Simulation summary

Task: estimate the GFN1-xTB (tight binding) result for tetragonal ordered AlAs0.8Sb0.2 (space group I-4).
Answer: lowest ω_opt(Γ) (< 0 if imaginary) 65.00 cm-1